[a photodiode's simulation (drift-diffusion, with HSE06's gap and AMSET on r²SCAN's bands)] S3SbSc (P21/m): photodiode bandwidth = 15.04 GHz, bandwidth-efficiency product = 15.04 GHz, saturation current density = 2470.3 A/cm², quantum efficiency at 405 nm = 100 %
[a photodiode's simulation (drift-diffusion, with HSE06's gap and AMSET on r²SCAN's bands)] AlCuS2 (R-3m): photodiode bandwidth = 9.24 GHz, bandwidth-efficiency product = 9.24 GHz, saturation current density = 475.8 A/cm², quantum efficiency at 355 nm = 100 %
[a photodiode's simulation (drift-diffusion, with HSE06's gap and AMSET on r²SCAN's bands)] ordered Mg0.4Cd0.6Te0.2S0.8 (Cm), wavelength: 670, thickness: 2500, diameter: 30, bias: 5, gap: HSE06, bands: semilocal: photodiode bandwidth = 1.33 GHz, quantum efficiency at 670 nm = 28 %, bandwidth-efficiency product = 0.38 GHz, saturation current density = 198.9 A/cm²
[a photodiode's simulation (drift-diffusion, with HSE06's gap and AMSET on r²SCAN's bands)] Cl6HfHg3S2 (P21/c): photodiode bandwidth = 1.33 GHz, bandwidth-efficiency product = 1.33 GHz, saturation current density = 204.8 A/cm², quantum efficiency at 266 nm = 100 %
[a photodiode's simulation (drift-diffusion, with HSE06's gap and carriers and r²SCAN+rVV10's spectrum)] Bi2SSe2 (Pnma): photodiode bandwidth = 2.33 GHz, bandwidth-efficiency product = 2.32 GHz, saturation current density = 1106.7 A/cm², quantum efficiency at 850 nm = 99 %
[a photodiode's simulation (drift-diffusion from r²SCAN+rVV10 and HSE06, with an input set by hand)] KSb2Se4 (P-1), wavelength: 780, thickness: 2500, diameter: 30, bias: 5, gap: HSE06, bands: semilocal, hole mobility: 5, permittivity: 16 (remark: with an input set by hand; for evenly absorbed light, since the calculation absorbs none): photodiode bandwidth = 0.33 GHz, saturation current density = 89.4 A/cm²
[a photodiode's simulation (drift-diffusion, with HSE06's gap and AMSET on r²SCAN's bands)] Bi2O9Si3 (P63/m): photodiode bandwidth = 0.70 GHz, bandwidth-efficiency product = 0.70 GHz, saturation current density = 62.4 A/cm², quantum efficiency at 193 nm = 100 %
[a photodiode's simulation (drift-diffusion, with HSE06's gap and AMSET on r²SCAN's bands)] ordered inverse spinel O4SnZn2 (P4122), wavelength: 193, thickness: 2000, diameter: 50, bias: 3, gap: HSE06, bands: semilocal: photodiode bandwidth = 10.63 GHz, quantum efficiency at 193 nm = 100 %, bandwidth-efficiency product = 10.63 GHz, saturation current density = 607.3 A/cm²
[a photodiode's simulation (drift-diffusion, with HSE06's gap and AMSET on r²SCAN's bands)] Rb2S3 (Cmc21): photodiode bandwidth = 1.80 GHz, bandwidth-efficiency product = 1.80 GHz, saturation current density = 103.7 A/cm², quantum efficiency at 266 nm = 100 %
[a photodiode's simulation (drift-diffusion, with G0W0's gap and AMSET on r²SCAN's bands)] MgO (Fm-3m), wavelength: 355, thickness: 2000, diameter: 80, bias: 5, gap: G0W0, bands: semilocal (remark: for evenly absorbed light, since the calculation absorbs none): photodiode bandwidth = 2.65 GHz, saturation current density = 676.7 A/cm²
[a photodiode's simulation (drift-diffusion from r²SCAN and HSE06, with an input set by hand)] Ag2ZnGeTe4 (I-4), wavelength: 1150, thickness: 1500, diameter: 30, bias: 3, gap: HSE06, bands: hse06, hole mobility: 120 (remark: with an input set by hand): photodiode bandwidth = 22.73 GHz, quantum efficiency at 1150 nm = 98 %, bandwidth-efficiency product = 22.28 GHz, saturation current density = 2937.7 A/cm²
[a photodiode's simulation (drift-diffusion, with HSE06's gap and AMSET on r²SCAN's bands)] arsenopyrite-type AsRuS (remark: for evenly absorbed light, since the calculation absorbs none): photodiode bandwidth = 2.87 GHz, saturation current density = 1093.7 A/cm²